First-principles data

| Crystal | Space group | Case | Method | Remark | Result |
|---|---|---|---|---|---|
| cubic SrTiO3 | Pm-3m | Ce on Sr's site | DD-RSH-CAM | - | minimum Ce–O interatomic distance in charge state +2 2.26 Å; off-center displacement of Ce (charge state +2) 0.33 Å; minimum Ce–O interatomic distance in charge state +1 2.59 Å; off-center displacement of Ce (charge state +1) 0.03 Å |
| Pb2ZrTiO6 | R3m | Ce on Ti's site | DD-RSH-CAM | this charge state isn't settled | minimum Ce–O interatomic distance in charge state +2 2.08 Å; off-center displacement of Ce (charge state +2) 0.12 Å; minimum Ce–O interatomic distance in charge state 0 2.13 Å; off-center displacement of Ce (charge state 0) 0.03 Å; minimum Ce–O interatomic distance in charge state -2 2.12 Å; off-center displacement of Ce (charge state -2) 0.04 Å |